When the recoil ejection of CuCl from the surface of clean Cu(111) surface after addition of 9.1 Cl/nm² (CuCl with its shared ligands kicked outward normal to the surface, its Cu bonded to 9 surface Cu and 2 surface Cl atoms, its Cl atoms making 2 bonds to surface Cu, Cu 1.60 Å under the uppermost atom, 0.66 nm², 0 K, one run at 5.297 eV recoil) is calculated with r²SCAN molecular dynamics, the rise of the CuCl (at 150.13 fs) is 3.56 Å, the rise of the CuCl (at 181.39 fs) is 4.04 Å, the rise of the CuCl (at 221.58 fs) is 4.53 Å and the rise of the CuCl (at 270.7 fs) is 5.00 Å.